Calculated properties

Within DFT-PBEsol, Vac_Ge^{×} (site 2 of 2) in C1 Ge2 Si3 (P3m1, No. 156) (supercell size: 24 atoms, reference: pure elements) (remark: doubtful) is found to have an energy of formation of 1.60 eV. O_i^{×} in Ge3 Np1 (P4/mmm, No. 123) (supercell of 32 atoms, under germanium-rich conditions) was studied in DFT-PBEsol, where its energy of formation equals -0.95 eV. Vac_As^{×} in As2 La6 P3 S1 (C2/m, No. 12) (supercell size: 36 atoms, reference: pure elements) was studied in DFT-HSE06 (remark: doubtful: it includes the strain energy of another functional's geometry), where its energy of formation equals 3.79 eV. Vac_La^{×} (14-fold site) in Co2 Ge1 La5 (Fmmm, No. 69) (supercell size: 32 atoms, reference: pure elements) was studied in BEEF-vdW (remark: doubtful: it includes the strain energy of another functional's geometry), where its energy of formation equals 1.31 eV. Se_i^{×} in Hf2 Se3 (P21/m, No. 11) (supercell of 30 atoms, under selenium-rich conditions) was studied in optB88-vdW (remark: doubtful: it includes the strain energy of another functional's geometry), where its energy of formation equals 1.92 eV. A neutral Au vacancy in La2AuCu2 (P4/mbm) (30-atom cell, from the pure elements) was studied in DFT-PBEsol, where its energy of formation equals 2.18 eV. Within DFT-HSE06, Vac_Cl^{×} (8-fold site) in α-Y2NCl3 (supercell size: 24 atoms, reference: pure elements) (remark: doubtful: it includes the strain energy of another functional's geometry) is found to have an energy of formation of 4.31 eV. Within DFT-HSE06, Vac_Ta^{×} (site 1 of 2) in Al1 C2 Ta2 Zr3 (P3m1, No. 156) (supercell size: 32 atoms, reference: pure elements) (remark: doubtful: it includes the strain energy of another functional's geometry) is found to have an energy of formation of 3.75 eV.